First-principles data

compound, symmetry, case, functional, remark, result
magnesium oxide (MgO), -, "diffusion of oxygen-site carbon via oxygen vacancies, path: the lowest for long-range travel, charge 0", DFT-HSE06, a change of spin could lower the barrier; the supercell may bias an open shell's anisotropy; not checked against measurements, slope of the migration barrier with tensile biaxial strain in the (001) plane (minimum over orientations) -181 meV/%; slope of the migration barrier with tensile biaxial strain in the (001) plane (maximum over orientations) -99 meV/%; slope of the migration barrier with tensile strain under uniaxial stress along [110] (minimum over orientations) -146 meV/%; slope of the migration barrier with tensile strain under uniaxial stress along [110] (maximum over orientations) -19 meV/%
hafnium oxide (HfO2), "Pca21, #29", "diffusion of interstitial nickel, path: the lowest for long-range travel along one line, charge +2", DFT-HSE06, the supercell may bias an open shell's anisotropy; not checked against measurements, slope of the migration barrier with tensile biaxial strain in the (001) plane 16 meV/%; slope of the migration barrier with tensile strain under uniaxial stress along [100] -1 meV/%
zinc oxide (ZnO), -, "diffusion of zinc-site nickel via zinc vacancies, path: the lowest for long-range travel within one plane, charge -2", DFT-PBEsol, a rival form or path lies close; the supercell may bias an open shell's anisotropy; not checked against measurements, slope of the migration barrier with tensile biaxial strain in the (001) plane 78 meV/%; slope of the migration barrier with tensile strain under uniaxial stress along [100] (minimum over orientations) -8 meV/%; slope of the migration barrier with tensile strain under uniaxial stress along [100] (maximum over orientations) 71 meV/%
4H-SiC, -, "diffusion of silicon-site selenium via silicon vacancies, path: the lowest for long-range travel within one plane, charge +1", DFT-HSE06, a rival form or path lies close; the supercell may bias an open shell's anisotropy; not checked against measurements, slope of the migration barrier with tensile biaxial strain in the (001) plane -335 meV/%; slope of the migration barrier with tensile strain under uniaxial stress along [100] (minimum over orientations) -191 meV/%; slope of the migration barrier with tensile strain under uniaxial stress along [100] (maximum over orientations) -23 meV/%
Si2N2O, "Cmc21, #36", "diffusion of interstitial titanium, path: the lowest for long-range travel along one line, charge +2", DFT-r2SCAN, a rival form or path lies close; the supercell may bias an open shell's anisotropy; not checked against measurements, slope of the migration barrier with tensile biaxial strain in the (001) plane -116 meV/%; slope of the migration barrier with tensile strain under uniaxial stress along [100] 4 meV/%
α-quartz SiO2, -, "diffusion of interstitial iron, path: the lowest for long-range travel along one line, charge +2", DFT-r2SCAN, the supercell may bias an open shell's anisotropy; not checked against measurements, slope of the migration barrier with tensile biaxial strain in the (001) plane 4 meV/%; slope of the migration barrier with tensile strain under uniaxial stress along [100] (minimum over orientations) -16 meV/%; slope of the migration barrier with tensile strain under uniaxial stress along [100] (maximum over orientations) 17 meV/%
wurtzite GaN, P63mc, "Cr migration by the interstitial mechanism, path: the lowest for long-range travel within one plane, charge +3", DFT-r2SCAN, the supercell may bias an open shell's anisotropy; not checked against measurements, slope of the migration barrier with tensile biaxial strain in the (001) plane -50 meV/%; slope of the migration barrier with tensile strain under uniaxial stress along [100] (minimum over orientations) -45 meV/%; slope of the migration barrier with tensile strain under uniaxial stress along [100] (maximum over orientations) 20 meV/%
anatase TiO2, I41/amd, "Cu migration by the interstitial mechanism, path: the lowest for long-range travel, charge +2", DFT-PBEsol, the supercell may bias an open shell's anisotropy; not checked against measurements, slope of the migration barrier with tensile biaxial strain in the (001) plane 29 meV/%; slope of the migration barrier with tensile strain under uniaxial stress along [100] (minimum over orientations) -47 meV/%; slope of the migration barrier with tensile strain under uniaxial stress along [100] (maximum over orientations) 71 meV/%
β-Ga2O3, "C2/m, #12", "diffusion of interstitial copper, path: the lowest for long-range travel along one line, charge +2", DFT-r2SCAN, a rival form or path lies close; the supercell may bias an open shell's anisotropy; not checked against measurements, slope of the migration barrier with tensile biaxial strain in the (001) plane -92 meV/%; slope of the migration barrier with tensile strain under uniaxial stress along [100] -28 meV/%
hafnium zirconium oxide (HfZrO4), "Pc, #7", "diffusion of interstitial titanium, an ordered alloy, path: the lowest for long-range travel along one line, charge +2", DFT-r2SCAN, depends on the cell's size; a change of spin could lower the barrier; a rival form or path lies close; the supercell may bias an open shell's anisotropy; not checked against measurements, slope of the migration barrier with tensile biaxial strain in the (001) plane -90 meV/%; slope of the migration barrier with tensile strain under uniaxial stress along [100] -62 meV/%
wurtzite AlN, P63mc, "Cr migration by the interstitial mechanism, path: the lowest for long-range travel within one plane, charge +3", DFT-r2SCAN, a rival form or path lies close; the supercell may bias an open shell's anisotropy; not checked against measurements, slope of the migration barrier with tensile biaxial strain in the (001) plane -43 meV/%; slope of the migration barrier with tensile strain under uniaxial stress along [100] (minimum over orientations) -99 meV/%; slope of the migration barrier with tensile strain under uniaxial stress along [100] (maximum over orientations) 33 meV/%